First-principles data

According to r²SCAN, an O atom (bonded to 3 In and 1 Ga; to 2 In and 1 Ga without the defect; 3.14 Å from the defect) at an O vacancy holding one H (charge +1; as H on metal; the missing O was bonded to 2 In, 1 Ga and 1 Zn; nearest metals Zn at 2.0 Å, In at 2.2 Å, In at 2.3 Å, Ga at 2.5 Å and In at 3.3 Å) in a-InGaZnO (In:Ga:Zn = 1:2:1) (remark: such values missed their lab check; a learned potential made the glass; the sign means little, as η is near 1) has a C_Q (e²qQ/h) of ¹⁷O of -2.44 MHz and an electric field gradient asymmetry parameter of 0.96.